compound; system; theory; remark; E_min of Xe ions to transfer Ed (any surviving defect) [eV]; knock-on threshold Eth (incident electron energy, any stable defect) [keV]
tungsten(IV) sulfide; knocked-on sulfur atom, 2H phase, CN = 3 (W), 150-atom supercell, T = 0 K, r2SCAN+rVV10 lattice parameters, v₀ ∥ [-1 0.24 0.76 0.03], 38° from a bond axis, miss distance 0.9 Å to the S atom 3.0 Å ahead; r2SCAN molecular dynamics; "not checked against measurements; from the kinematics of one head-on collision with a free atom"; 31.2; 234